Computed values

With HSE06, we obtain for ScGe2NbO6 in Amm2 a calculated band gap of 4.03 eV. With HSE06, we obtain for Ta2VCo3 in R-3m a calculated band gap of 0.00 eV.